First-principles data

r2SCAN gives WIn2O3 in Pmmm, No. 47 a density of 7.64 g/cm³, an energy above competing phases of 136 meV/atom, a cohesive energy of 4.98 eV/atom and a states at Fermi level of 0.26 per eV per atom.

r2SCAN+rVV10 gives AlMgPO in Imm2, No. 44 a density of 2.64 g/cm³, an energy above competing phases of 132 meV/atom and a cohesive energy of 4.74 eV/atom.

r2SCAN+rVV10 predicts that GeSe3 in P21/c, No. 14 has a density of 4.12 g/cm³, an energy above competing phases of 53 meV/atom and a cohesive energy of 3.21 eV/atom. Experiment gives Ge0.25Se0.75 (alloy, amorphous) a density of 4.35 g/cm³.

r2SCAN+rVV10 predicts that CsMn2TlSb2 in P4mm has a density of 6.23 g/cm³, an energy above competing phases of -16 meV/atom and a cohesive energy of 2.97 eV/atom.

r2SCAN predicts that Rb6Sr6Lu6Ag2SnTe7O42 in R-3 has a density of 6.93 g/cm³, an energy above competing phases of 9 meV/atom and a cohesive energy of 4.92 eV/atom.

r2SCAN+rVV10 predicts that AuGeAs in R3m (no spin) has a density of 8.03 g/cm³ and a cohesive energy of 3.64 eV/atom.

PBEsol gives Co2Rh4Be3Al2 in I4/mmm a density of 8.23 g/cm³, an energy above competing phases of 47 meV/atom and a states at Fermi level of 0.55 per eV per atom.

r2SCAN+rVV10 gives SnAs2O5 in C2/c, No. 15 a density of 5.61 g/cm³ and a cohesive energy of 4.42 eV/atom.

r2SCAN+U predicts that FeLaNaO4 in P4/nmm, No. 129 has a density of 5.19 g/cm³, an energy above competing phases of 92 meV/atom and a states at Fermi level of 0.25 per eV per atom.

r2SCAN predicts that GaAuHf in Pnma, No. 62 has a density of 13.97 g/cm³, an energy above competing phases of 30 meV/atom, a cohesive energy of 4.76 eV/atom and a states at Fermi level of 0.10 per eV per atom.

r2SCAN predicts that CaBa3GeN4 in P-1, No. 2 has a density of 5.52 g/cm³, an energy above competing phases of 20 meV/atom and a cohesive energy of 4.23 eV/atom.

r2SCAN predicts that HgCuPu in P-62m, No. 189 has a density of 13.13 g/cm³, an energy above competing phases of 64 meV/atom, a cohesive energy of 2.72 eV/atom and a states at Fermi level of 0.77 per eV per atom.

r2SCAN predicts that AlCoFeCr in P4/nmm, No. 129 has a density of 6.71 g/cm³, an energy above competing phases of 147 meV/atom, a cohesive energy of 4.25 eV/atom and a states at Fermi level of 0.64 per eV per atom.

r2SCAN gives AgInS2 in P3m1 a density of 5.49 g/cm³, an energy above competing phases of 31 meV/atom and a cohesive energy of 3.33 eV/atom. In experiments on AgInS2 (chalcopyrite, I-42d), the density is 5 g/cm³ (low-temperature form).

r2SCAN predicts that ZnLaO2 in P-1, No. 2 has a density of 6.51 g/cm³, an energy above competing phases of 105 meV/atom, a cohesive energy of 5.38 eV/atom and a states at Fermi level of 0.06 per eV per atom.

rev-vdW-DF2 predicts that SnGeS3 in P21/c has a density of 3.90 g/cm³ and an energy above competing phases of -12 meV/atom. Experimentally, SnGeS3 (P21/c) has a density of 3.879 g/cm³ (monoclinic, calculated from X-ray cell).